Simulation summary

Compound	Functional	Remark	Thermochemical threshold energy at 0 K [eV]
the gas-phase dissociative ionization e⁻ + YO → Y⁺ + O + 2 e⁻	r²SCAN-D4//ωB97X-D3(BJ)	not checked against measurements; a ground state's spin is unsure	13.53